Calculations on Sn-119 Moessbauer spectrometry of Sr2Au4SnSi3 (space group P-4m2) with DFT-r2SCAN yield an isomer shift against CaSnO3 or SnO2 (Sn) of 2.08 mm/s, a quadrupole splitting (Sn) of 1.15 mm/s, a field gradient Vzz (Sn) of -13.9 ×10²¹ V/m² and a field gradient's asymmetry (Sn) of 0.00. Calculations on Ba4Ag (space group Fdd2) with DFT-r2SCAN yield a resistivity times mean free path along worst axis of 89.6 ×10⁻¹⁶ Ω m². With r2SCAN+U, we obtain for Ag2VF6 (space group P42/mnm) an electron density of states mass of 18 m_e, an effective density of conduction states at 300 K of 2e+21 per cm³, a distance to the next conduction band of its spin of 0.02 eV, a hole mass of 11 m_e, a hole density of states mass of 14 m_e and an effective density of valence states at 300 K of 1.3e+21 per cm³. Calculations on PdPt2Au (space group R-3m) with DFT-r2SCAN yield a nearest neighbours (Pd–Pt) of 2.78 Å and a nearest neighbours (Au–Au) of 2.79 Å.